Simulation summary

The (10-10) surface of wurtzite InN (space group P63mc) (12.4 Å film) was studied in hybrid DFT (HSE06), where its EA equals 4.85 eV. Measurements on InN (P63mc) find an electron affinity of 5.8 eV (approximate value).
Within DFT (PBEsol), CuZn (space group R-3m) is found to have a N(E) within ~0.4 eV of E_F of 0.274 states/eV per atom.